First-principles data

* α-cristobalite SiO2(101) with 4.9 single silanols per nm², band of the C-C stretch of CH3 bonded to C (mixed with the rock of CH3 bonded to C; skeletal bend at C bonded to three C and O; the higher in wavenumber of 2 such; 2 modes per cell) at the reacting site after the step O-HfCl3* + tBuOH → O-HfCl2(OtBu)* + HCl (earlier: HfCl4 binds at O-H and loses Cl as HCl), 1.6 nm² cell: PBEsol (remark: the product may have lower forms) average length of the stretching bonds 1.521 Å
* beta-SiC, iron-on-silicon substitution (FeSi), 3C polytype, charge -1, spin 5/2, about Td symmetry, nucleus: C with 3 Si at 1.85 Å and 1 Fe at 2.00 Å, 2.0 Å from the atom with the most spin, mean of 4 alike: r²SCAN on HSE06 geometries integrated spin magnetization in the atom's Voronoi volume 0.166 electrons
* elementary step Pt(CH3)* + * → Pt(CH2)* + H* on Pt(111): r²SCAN+rVV10//rev-vdW-DF2 (remark: this method puts whole depositions too far uphill) energy of reaction with all species adsorbed separately -0.08 eV
* gaseous RuBr(CO)4, name: bromotetracarbonylruthenium: binary-encounter-Bethe (BEB) theory on G0W0 levels//ωB97X-D3(BJ) (remark: not checked against measurements) total EI cross section (8 eV) 0.0186 Å², total EI cross section (10 eV) 0.423 Å², total EI cross section (12 eV) 1.67 Å², total EI cross section (15 eV) 3.81 Å², total EI cross section (20 eV) 7.69 Å², total EI cross section (30 eV) 14.3 Å²
* monoclinic HfO2 (#14), Hf-site Tc, charge +2, spin 1/2, about C1 symmetry, nucleus: Hf with 7 O at 2.02 to 2.27 Å, 3.32 Å from the atom with the most spin: r²SCAN on HSE06 geometries integrated spin magnetization in the atom's Voronoi volume 0.001 electrons
* zinc-blende InP, phosphorus-on-indium antisite defect paired with a beryllium-on-indium substitution (PIn–BeIn), charge 0, Cs symmetry, local vibrational mode: the 5th highest of 13 found about its light atoms: r2SCAN (remark: further local modes may be missing; may lie within the host's longitudinal optical band) wave number within the harmonic approximation 357 1/cm
* SnO2 (No. 136), rutile-type structure, in shear on (110) along [001], other stresses relaxed: r2SCAN Sn-O bond length (most elongated bond of this type) under a shear strain of 0% 2.060 Å, Sn-O bond length (most elongated bond of this type) under a shear strain of 1.4% 2.061 Å, Sn-O bond length (most elongated bond of this type) under a shear strain of 3.5% 2.063 Å, Sn-O bond length (most elongated bond of this type) under a shear strain of 7% 2.069 Å, Sn-O bond length (most elongated bond of this type) under a shear strain of 10.5% 2.081 Å, Sn-O bond length (most elongated bond of this type) under a shear strain of 14% 2.097 Å
* polar Pca2₁ HfO2 containing Sc on 6.25% of cation sites together with compensating O-site vacancies on 1.56% of O sites, clamped to the polar phase's (111) plane at +1% biaxial strain, in its own lowest orientation, one quasi-random Hf30Sc2O63 cell: PBEsol (remark: not checked against measurements) energy referenced to the polar Pca21 film 0.0 meV per formula unit
* gaseous ZnCp2, name: bis(cyclopentadienyl)zinc: G0W0@ωB97X-D3(BJ)//ωB97X-D3(BJ) ionization energy of occupied level 1, counted from the highest, degenerate levels grouped 7.8 eV
* a-In-Zn-O (cation ratio In:Zn = 1:1), O atom (bonded to 2 In and 2 Zn; 2.51 Å from the defect) at an O vacancy with one H 2.0 Å away (charge -1; as H on metal; the missing O was bonded to 1 In and 3 Zn; the metals nearest to the vacant site are In at 1.6 Å, Zn at 1.9 Å, Zn at 2.1 Å, Zn at 2.6 Å and Zn at 3.3 Å): r2SCAN (remark: not checked against measurements; a learned potential made the glass; it may ionize in a larger cell; metals trap two of the electrons, and in HSE06 such forms are almost never as stable as charge +1; without the cell's charged background, about 0.2 eV higher per unit of positive charge; with the core hole its sign may differ) ΔEB(O 1s, initial state) with respect to the pristine-film O average 0.27 eV, O 1s binding energy shift without final-state effects, relative to the same atom in the absence of the defect -0.15 eV
* reaction Rh(acac)(CO)2* → Rh(CH3C(O)CHC(CH2)O)(CO)2* + H* on Rh(111) precovered with 15.9 Zn per nm², 1.57 nm² cell, acac: acetylacetonate: optB88-vdW//rev-vdW-DF2 (remark: the same calculation in rev-vdW-DF2 missed its lab check on clean surfaces' barriers) activation energy (Ea) relative to the adsorbed reactant state 1.40 eV, Ea,app (from the gas-phase reactant) 0.32 eV
* low-density amorphous structure of InGaZnO4 at 5.24 grams per cubic centimetre, O atom (neighbours Ga at 1.80 Å (which has 2 O), Ga at 1.86 Å (4 O), Zn at 2.04 Å (4 O); 3.03 Å from the defect) at an O vacancy holding one H (charge 0; as H on metal; the missing O was bonded to 2 Ga and 1 Zn; nearest metals Ga at 2.1 Å, Ga at 2.5 Å, Zn at 2.7 Å, Ga at 3.4 Å and In at 3.4 Å): LAK on r²SCAN geometries (remark: not checked against measurements; a learned potential made the glass; this form is never the stable one in HSE06) A_iso(¹⁷O) -56.5 MHz, smallest-magnitude principal component of the oxygen-17 hyperfine interaction -40.3 MHz, ¹⁷O hyperfine coupling Ayy (intermediate-magnitude principal value) -41.0 MHz, largest-magnitude principal value of the ¹⁷O hyperfine tensor -88.2 MHz
* amorphous-phase Ta2O5, reaction Ta-O + H2S → Ta-SH + H-O of one molecule with one Ta-O bond, at one 1.84 Å bond picked for a low transition state, with the attacked Ta bonded to 6 O, and the leaving O to 2 Ta at an angle of 141° to the bond: r²SCAN+rVV10 (remark: a learned potential made the glass; other bonds change too) ΔZPE of the pre-reaction complex (vs. free molecule + bare glass) 0.12 eV
* hydrogen interstitial (H_i) in a-In-Si-Zn-O with In:Si:Zn = 3:1:2, 145-atom sample no. 6: r²SCAN + transition-state theory (remark: a learned potential made the glass; the activation energy is too high, to judge by measurements on In-Ga-Zn oxides) log10 D (cm²/s) at 100 °C, q = +1 -15.3, log10 D (cm²/s) at 200 °C, q = +1 -12.5, log10 D (cm²/s) at 300 °C, q = +1 -10.7, log10 D (cm²/s) at 400 °C, q = +1 -9.5
* wurtzite-type GaN with beryllium substituted on 16.7% and germanium on 16.7% of the cation sites, stress-free, one quasi-random Ga32Be8Ge8N48 cell: r²SCAN+rVV10 average Born effective charge of Ga perpendicular to the c axis 2.63 e, mean Z*∥(Ga), parallel to c 2.76 e, average Born effective charge of Be perpendicular to the c axis 1.85 e, mean Z*∥(Be), parallel to c 1.92 e, average Born effective charge of Ge perpendicular to the c axis 3.08 e, mean Z*∥(Ge), parallel to c 3.28 e
* β-Si3N4(0001) with 6.0 NH2 and 6.0 NH per nm², C atom (in C4FeO4; bonded to O and Fe; one of 4 alike) of the adsorbed product of the step Fe(CO)5 → Fe(CO)4* + CO, coverage 0.67 per nm²: r²SCAN ΔSCF on r²SCAN+rVV10 geometries (remark: not checked against measurements; the product may have lower forms; less sure, as electrons probably drifted into a level that the hole pulls down) core-level C 1s binding-energy shift (relative to C bonded to O and Fe in gaseous Fe(CO)5, a mean over 5 such atoms) -3.19 eV, final-state (screening) part of the C 1s shift (relative to C bonded to O and Fe in gaseous Fe(CO)5, a mean over 5 such atoms) -1.19 eV
* interstitial O near the Si(001)/Si4O5N2 interface, 2.7 Å into the amorphous Si4O5N2 from interface 1, bonded to 1 N + 1 Si at charge 0, bonded to 2 Si at charge -2: HISS (remark: one site in one model; not converged with the cell's size; the same calculation in HSE06 missed its lab check) E(0/-1) − EV, with EV of Si 0.63 eV, E(-1/-2) − EV, with EV of Si 0.95 eV
* diffusion of the pair of substitutional Cu and a vacancy on Ni sites along the Σ3 (111)[1-10] symmetric tilt grain boundary in CsCl-type NiAl: PBEsol (remark: not checked against measurements; a lower path may exist) migration barrier along [1-10] 2.46 eV, migration barrier along [11-2] 2.46 eV, minimum migration barrier over directions, relative to the bulk value -0.21 eV, migration barrier in the easiest direction minus the bulk's, plus the segregation energy -0.62 eV
* CoH(PF3)4* → Co(PF3)4* + H* elementary reaction on Si-terminated CoSi2 ((111) facet) with an H precoverage of 8.1 per nm², 1.49 nm² cell: rev-vdW-DF2 (remark: this method missed its lab check on clean surfaces' barriers; the layer has a lower arrangement that the search missed) activation energy (Ea) relative to the adsorbed reactant state 0.32 eV, Ea,app (from the gas-phase reactant) -0.42 eV, coverage-induced shift of the transition-state energy from its clean-surface value, both relative to the gas phase -0.75 eV
* corundum (Al2O3), fluorine-on-oxygen substitution paired with a carbon-on-oxygen substitution (FO–CO), charge +1, spin 1, about C1 symmetry, nucleus: Al with 5 O at 1.85 to 1.99 Å and 1 C at 1.97 Å, 1.97 Å from the atom with the most spin: HSE06 (remark: the ground state is unsure) ²⁷Al nuclear quadrupole coupling constant (NQCC) -7.78 MHz, electric field gradient asymmetry parameter 0.39, integrated spin magnetization in the atom's Voronoi volume 0.039 electrons, s-orbital spin population in the atom's PAW sphere 0.003 electrons, local p-channel spin population (PAW-sphere projection) 0.011 electrons, integrated d spin density inside the atomic PAW sphere 0.010 electrons
* a-Ga-Zn-O (cation ratio Ga:Zn = 1:2), Zn atom (bonded to 5 O; to 4 O without the defect; 2.37 Å from the defect) at interstitial H (charge +1; as a hydroxyl; nearest metals Zn at 2.4 Å, Zn at 2.4 Å, Zn at 2.4 Å, Ga at 2.6 Å and Zn at 2.8 Å): r2SCAN (remark: such values missed their lab check; a learned potential made the glass; includes a lasting rearrangement of the glass) ⁶⁷Zn C_Q 7.4 MHz, quadrupolar asymmetry parameter ηQ 0.87
* reactant complex (RC) of the protolysis Sc(OH)2Cl(g) + H2O(g) → Sc(OH)3(g) + HCl(g), singlet: ωB97M-V//ωB97X-D3(BJ) (remark: not checked against measurements) ΔH(298 K) relative to separated reactants -98.8 kJ mol⁻¹
* bilayer of boron phosphide on WSSe (Se-W-S from the bottom) in AbA Ab stacking, sites lettered from the bottom, anions in capitals, strained to a common lattice: LDA (remark: not checked against measurements) energy difference from the AbA Bc stacking 41.38 meV per unit cell, interlayer spacing d (between the facing atomic planes) 3.526 Å, out-of-plane potential difference (top minus bottom, in vacuum) -640.9 mV
* AlH2(N(CH3)2) adsorbed on Al-terminated D023-ZrAl3(110): r²SCAN+rVV10//rev-vdW-DF2 (remark: the same calculation in rev-vdW-DF2 missed its lab check on binding energies) harmonic free energy of adsorption at 10 Pa and 200 °C -1.38 eV, harmonic free energy of adsorption at 10 Pa and 300 °C -1.10 eV, harmonic free energy of adsorption at 10 Pa and 400 °C -0.82 eV